Calculations on Mg2ZrIr (space group F-43m) with r²SCAN yield an electron occupation of the 4d subshell per zirconium atom of 3.6, a centre of gravity of the occupied Zr 4d states with respect to the Fermi energy of -1.92 eV, an electron occupation of the 5d subshell per iridium atom of 8.2 and a centre of gravity of the occupied Ir 5d states with respect to the Fermi energy of -2.53 eV. Calculations on C5H4ClNO (space group Fdd2) with r2SCAN+rVV10 yield an electron occupation of the 2p subshell per nitrogen atom of 3.6, an occupied N 2p band center relative to the valence band maximum of -4.29 eV, an electron occupation of the 3p subshell per chlorine atom of 5.1 and an occupied Cl 3p band center relative to the valence band maximum of -3.19 eV. With r2SCAN+rVV10, we obtain for C18H12MnNO7 (space group P-1, No. 2) an electron occupation of the 2p subshell per nitrogen atom of 3.6, an occupied N 2p band center relative to the valence band maximum of -5.23 eV, an electron occupation of the 1s subshell per hydrogen atom of 0.7, an occupied H 1s band center relative to the valence band maximum of -5.98 eV, an electron occupation of the 3d subshell per manganese atom of 5.9 and an occupied Mn 3d band center relative to the valence band maximum of -1.85 eV. Calculations on YCrSe3 (space group Pnma) with r²SCAN yield an electron occupation of the 4d subshell per yttrium atom of 1.8, an electron occupation of the 3d subshell per chromium atom of 4.8, an occupied Cr 3d band center relative to the valence band maximum of -2.61 eV, an electron occupation of the 4p subshell per selenium atom of 4.7 and an occupied Se 4p band center relative to the valence band maximum of -3.34 eV. With r²SCAN, we obtain for Zn5Au5Ag2 (space group C2/m, No. 12) an electron occupation of the 4d subshell per silver atom of 9.9, a centre of gravity of the occupied Ag 4d states with respect to the Fermi energy of -5.12 eV, an electron occupation of the 5d subshell per gold atom of 9.8, a centre of gravity of the occupied Au 5d states with respect to the Fermi energy of -4.95 eV, an electron occupation of the 3d subshell per zinc atom of 10 and a centre of gravity of the occupied Zn 3d states with respect to the Fermi energy of -7.80 eV. Calculations on InTlPo2 (space group I4/mcm, No. 140) with r2SCAN+rVV10 yield an electron occupation of the 5p subshell per indium atom of 1.7, an occupied In 5p band center relative to the valence band maximum of -4.24 eV, an electron occupation of the 6p subshell per polonium atom of 4.2 and an occupied Po 6p band center relative to the valence band maximum of -2.13 eV. With r2SCAN+rVV10, we obtain for C7H5NO5 (space group P-1, No. 2) an electron occupation of the 2p subshell per nitrogen atom of 1.8 and an occupied N 2p band center relative to the valence band maximum of -7.52 eV. Calculations on BiInAg6 (space group P-6m2, No. 187) with r²SCAN yield an electron occupation of the 6s subshell per bismuth atom of 1.9, a centre of gravity of the occupied Bi 6s states with respect to the Fermi energy of -11.09 eV, an electron occupation of the 6p subshell per bismuth atom of 3.7 and a centre of gravity of the occupied Bi 6p states with respect to the Fermi energy of -3.39 eV. Calculations on Ta2CoAu (space group P4mm) with r²SCAN yield an electron occupation of the 5d subshell per tantalum atom of 4.0, a centre of gravity of the occupied Ta 5d states with respect to the Fermi energy of -2.71 eV, an electron occupation of the 3d subshell per cobalt atom of 7.9, a centre of gravity of the occupied Co 3d states with respect to the Fermi energy of -2.01 eV, an electron occupation of the 5d subshell per gold atom of 9.5 and a centre of gravity of the occupied Au 5d states with respect to the Fermi energy of -5.79 eV. Calculations on AuRh5La8 (space group I-4, No. 82) with r²SCAN yield an electron occupation of the 5d subshell per gold atom of 9.5 and a centre of gravity of the occupied Au 5d states with respect to the Fermi energy of -5.30 eV. With r²SCAN, we obtain for Mn4ZnGa3 (space group Pmmm) an electron occupation of the 4p subshell per gallium atom of 2.7 and a centre of gravity of the occupied Ga 4p states with respect to the Fermi energy of -3.64 eV. With r²SCAN, we obtain for PaSr2CsO5 (space group Immm, No. 71) an electron occupation of the 2p subshell per oxygen atom of 5.0 and an occupied O 2p band center relative to the valence band maximum of -1.45 eV. With r2SCAN+U, we obtain for CuPtAsO6 (space group C2/c) an electron occupation of the 4p subshell per arsenic atom of 1.1, a centre of gravity of the occupied As 4p states with respect to the Fermi energy of -6.27 eV, an electron occupation of the 2p subshell per oxygen atom of 4.9 and a centre of gravity of the occupied O 2p states with respect to the Fermi energy of -3.72 eV. With r²SCAN, we obtain for Ba(OH)F (space group Pmn21) an electron occupation of the 5p subshell per barium atom of 5.9, an occupied Ba 5p band center relative to the valence band maximum of -9.77 eV, an electron occupation of the 2p subshell per oxygen atom of 5.3, an occupied O 2p band center relative to the valence band maximum of -1.06 eV, an electron occupation of the 1s subshell per hydrogen atom of 0.3 and an occupied H 1s band center relative to the valence band maximum of -4.05 eV. Calculations on In2Ba3Si2 (space group Immm, No. 71) with r²SCAN yield an electron occupation of the 5p subshell per barium atom of 6.0, a centre of gravity of the occupied Ba 5p states with respect to the Fermi energy of -13.99 eV, an electron occupation of the 5s subshell per indium atom of 1.2, a centre of gravity of the occupied In 5s states with respect to the Fermi energy of -5.85 eV, an electron occupation of the 5p subshell per indium atom of 2.5 and a centre of gravity of the occupied In 5p states with respect to the Fermi energy of -2.46 eV. Calculations on Ba2InO7H7 (space group C2/c, No. 15) with r²SCAN yield an electron occupation of the 2p subshell per oxygen atom of 5.2, an occupied O 2p band center relative to the valence band maximum of -1.84 eV, an electron occupation of the 1s subshell per hydrogen atom of 0.3 and an occupied H 1s band center relative to the valence band maximum of -4.64 eV.